First-principles data

When the (10-10) face of IrCo (space group No. 164) (t_film = 4.6 Å) is calculated with HSE06 (remark: doubtful: it includes the strain energy of another functional's geometry), the E_surf is 2.29 J m-2.
When the (100) face of Zn3Sb2 (trizinc diantimonide) (space group No. 2) (t_film = 12.7 Å) is calculated with HSE06 (remark: doubtful: it includes the strain energy of another functional's geometry), the E_surf is 0.32 J m-2.
When the (100) surface of SrRhBi (space group P21/m) (10.9 Å film) is calculated with PBEsol, the E_surf is 0.51 J m-2.
When the (100) surface of Rh8In (space group I4/mmm) (8.1 Å film) is calculated with WC (remark: doubtful: it includes the strain energy of another functional's geometry), the E_surf is 2.58 J m-2.
When the (110) face of SrLaCoH6 (space group No. 216) (t_film = 10.3 Å) is calculated with HISS (remark: doubtful: it includes the strain energy of another functional's geometry), the E_surf is 0.92 J m-2.
We ran r²SCAN on the (100) surface of HgGeSe (space group Pmn21) (7.8 Å film) and found that its E_surf is 0.21 J m-2.
We ran optPBE-vdW on the (110) surface of NbReS2Te2 (space group Imm2) (15.3 Å film) (remark: doubtful: it includes the strain energy of another functional's geometry) and found that its E_surf is 0.55 J m-2.
When the (001) face of SrTcO3 (space group No. 12) (t_film = 12.3 Å) is calculated with PBEsol, the E_surf is 1.08 J m-2.
When the (100) face of ErCo2Si2 (space group No. 139) (t_film = 7.6 Å) is calculated with MACE-MPA-0 (machine-learned potential), the E_surf is 2.05 J m-2.
We ran HSE06 on the (100) face of beta-TaNO (t_film = 9.8 Å) and found that its E_surf is 1.41 J m-2.
When the (010) face of Ag2HgSiSe3Te (space group No. 8) (t_film = 4.2 Å) is calculated with HISS+SOC (remark: doubtful: it includes the strain energy of another functional's geometry), the E_surf is 0.28 J m-2.
When the (010) face of NiCo2Se4 (space group No. 12) (t_film = 3.5 Å) is calculated with PBEsol, the E_surf is 0.48 J m-2.
We ran PBEsol on the (010) face of Co6Al5Ge (space group No. 65) (t_film = 12.0 Å) and found that its E_surf is 2.12 J m-2.
When the (100) face of Rb2MgHF3 (space group No. 71) (t_film = 4.0 Å) is calculated with LDA (remark: doubtful: it includes the strain energy of another functional's geometry), the E_surf is 0.41 J m-2.
We ran MS2 on the (100) surface of K2PtH4 (space group P42/mnm) (11.1 Å film) (remark: doubtful: it includes the strain energy of another functional's geometry) and found that its E_surf is 0.23 J m-2.
We ran LDA on the (11-20) surface of KGeVCl6 (space group P312) (6.5 Å film) (remark: doubtful: it includes the strain energy of another functional's geometry) and found that its E_surf is 0.17 J m-2.
We ran HSE06 on the (10-11) face of ilmenite zinc metastannate (t_film = 17.5 Å) and found that its E_surf is 1.71 J m-2.
When the (10-10) face of La2RuIr3 (space group No. 194) (t_film = 14.1 Å) is calculated with HSE06 (remark: doubtful: it includes the strain energy of another functional's geometry), the E_surf is 1.70 J m-2.
When the (100) face of MnNiCu2 (space group No. 119) (t_film = 7.2 Å) is calculated with PBEsol, the E_surf is 2.16 J m-2.
We ran LDA+U on the (001) face of CaZnP (space group No. 12) (t_film = 6.3 Å) (remark: doubtful: it includes the strain energy of another functional's geometry) and found that its E_surf is 0.62 J m-2.
We ran PET-OMat-S (machine-learned potential) on the (001) surface of Y3Fe4Ga4 (space group I-43m) (3.6 Å film) and found that its E_surf is 1.43 J m-2.
When the (100) surface of BaHgAsF (space group P4/nmm) (8.9 Å film) is calculated with PBEsol+D3(BJ), the E_surf is 1.09 J m-2.
When the (100) surface of TiAg4 (space group I4/m) (12.8 Å film) is calculated with HSEsol (remark: doubtful: it includes the strain energy of another functional's geometry), the E_surf is 1.78 J m-2.
When the (0001) surface of Y4RuIr2 (space group R-3m) (15.5 Å film) is calculated with PBEsol, the E_surf is 0.93 J m-2.